First-principles data

* Ir2Cu3Al3 (P-6m2): PET-OMAD-S (machine-learned potential) bulk modulus 162 GPa
* CoCu2 (Fm-3m): optB86b-vdW (remark: doubtful: it includes the strain energy of another functional's geometry) formation energy from the elements 0.70 eV atom⁻¹
* TiSn2Se6 (R-3), -1.5% isotropic strain within the (0001) plane: vdW-DF2 cell volume per atom 28.3 Å³/atom
* BeCd3Hg3S7 (R3m): DFT (LDA) cell parameter a 3.996 Å, lattice parameter c 69.59 Å, density 6.068 g/cm³, average nearest-neighbour interatomic distance 2.409 Å